Formula & Symmetry & Case & Method & Remark & Result \\
\hline
cubic GaAs & F-43m, #216 & Sn_Ga at the (110) APB, after a lateral shift from the ideal structure, charge state +1 & PBEsol on rescaled r2SCAN geometries (VASP) & not checked against measurements & ΔE_seg (site adjacent to the fault plane, nearest position, negative = segregation favored) -0.238 eV \\
cubic W & Im-3m, #229 & Rh substituting for W at the (112) coherent twin boundary & r2SCAN & not checked against measurements & ΔE_seg (site adjacent to the fault plane, nearest position, negative = segregation favored) -0.607 eV; segregation energy at the lowest-energy site near the fault (negative = bound) -0.770 eV \\
cubic Nb & Im-3m, #229 & Li substituting for Nb at the unstable stacking fault for 1/2[1-11] slip on (110) & r2SCAN & not checked against measurements & ΔE_seg (site adjacent to the fault plane, nearest position, negative = segregation favored) -0.185 eV; change in fault energy per 1% of sites, estimated for a dilute random solid solution -6.5 mJ/m² \\
B in place of one Ti atom 2.2 Å below the TiN(100) surface & - & B shifts off the site during geometry optimization & r2SCAN+rVV10 on rescaled rev-vdW-DF2 geometries & the same calculation in rev-vdW-DF2 missed its lab check on pure metals; run without spin, though it may be magnetic; reference state: run without spin, though it may be magnetic & impurity segregation energy, E(this site) − E(same site type 4.2 Å deep) 0.04 eV \\